Cl-terminated Si(100)-(2×1) (initially one Cl per dimer atom) with 0.8 Cl atoms per nm² replaced by F, recoil ejection of F from the surface, T = 0 K, cell area A = 1.18 nm², E$_{recoil}$ = 6.88 eV, outward and ⊥ surface, F bound to 1 surface Si, height −0.44 Å relative to the topmost atom, single trajectory
functional: r2SCAN molecular dynamics
rise of the F (at 6.75 fs): 0.53 Å
rise of the F (at 14.91 fs): 1.06 Å
rise of the F (at 25.34 fs): 1.59 Å
rise of the F (at 36.36 fs): 2.02 Å
rise of the F (at 52.53 fs): 2.53 Å